1. Al4GaAsSb4 (space group R3m): GGA-PBEsol lowest zone-center optical phonon frequency (negative if imaginary) 36.06 1/cm
2. Al3ZnRu2 (space group P4/mmm): PET-MAD-S 1.6 (machine-learned potential) lowest zone-center optical phonon frequency (negative if imaginary) 119.9 1/cm
3. La2Au2Al (space group P4/mbm): GGA-PBEsol lowest zone-center optical phonon frequency (negative if imaginary) 37.48 1/cm
4. TaCu (space group P4/nmm): GGA-PBEsol lowest zone-center optical phonon frequency (negative if imaginary) 86.39 1/cm
5. Nb7Fe6 (space group R-3m): GGA-PBEsol lowest zone-center optical phonon frequency (negative if imaginary) 81.73 1/cm
6. Zr8Sc (space group I4/mmm): MACE-MPA-0 (machine-learned potential) lowest zone-center optical phonon frequency (negative if imaginary) 76.66 1/cm
7. Ca2RaSb2 (space group P-3m1): N12 lowest zone-center optical phonon frequency (negative if imaginary) 58.03 1/cm
8. Sn4MgTe5 (space group R-3m): GGA-PBEsol lowest zone-center optical phonon frequency (negative if imaginary) 40.12 1/cm